Task: estimate the transition-state theory on optB88-vdW//r2SCAN+rVV10 (no better than guessing on published processes) result for the initial uptake of bis(ethylcyclopentadienyl)ruthenium after the inhibitor butanal (100 Pa; a full layer wherever it stays) on clean Ru(0001) vs. SiOCH modelled as methylated a-SiO2 with 2.8 Si-CH3/nm² and 1.4 OH/nm² (precursor gas at 10 Pa) (remark: r2SCAN+rVV10 missed its lab check on sticking probabilities; first steps on ideal surfaces, not a film's selectivity; one patch of a glass that a learned potential made; the limits are for a further step that takes 1 s or no time; the slab may have a lower form; this approach missed its lab check on selectivity; uptake on Ru(0001) is rough; uptake on SiOCH may be too high).
Answer: lower limit of the common logarithm of the Ru(0001)-to-SiOCH uptake-rate ratio at 150 °C 3.4 and upper bound of log_10(r_Ru(0001)/r_SiOCH), r = uptake rate, at 150 °C 7.1